Simulation summary

DD-RSH-CAM gives a Mo interstitial in B20 ruthenium monosilicide a dNN(Mo–Si) at q = +3 of 2.26 Å and a dNN(Mo–Si) at q = +2 of 2.26 Å.